Calculated properties

[PBE] Na2Cr2GeO6 [C2]: largest local moment = 2.33 μ_B, saturation magnetization = 0.00 T, energy gain of the FM state over the most stable alternative spin configuration = -62 meV per magnetic atom